With rVV10, we obtain for rhombohedral SiSb [R3m, #160] an elastic constant C33 of 29.42 GPa, an elastic constant C44 of 12.12 GPa and a Poisson's ratio (Voigt–Reuss–Hill average) of 0.238.
Calculations on rhombohedral ordered AuAl₀.₅Ga₀.₅O₂ [R3̄m, #166] with r²SCAN yield an elastic constant C33 of 490.4 GPa, an elastic constant C44 of 31.21 GPa, a Poisson's ratio (Voigt–Reuss–Hill average) of 0.338, a longitudinal sound velocity v_l (polycrystalline) of 5.282 km s⁻¹, a polycrystalline shear wave velocity of 2.615 km s⁻¹ and a θ_D^el of 386.3 K.